First-principles data

At the hybrid DFT (HSE06) level, a missing Mg atom in B1 magnesia (charge +2, spin 2, about D4h symmetry, nucleus: Mg with 6 O at 2.00 to 2.25 Å, 2.25 Å from the atom with the most spin, mean of 4 alike) (remark: HSE06, which gave the structure, may spread the hole too far; the isotropic part lacks core polarization) shows an A_iso(²⁵Mg) of 1.45 MHz and a ²⁵Mg axial hyperfine parameter b (A∥ = a + 2b) of -0.20 MHz.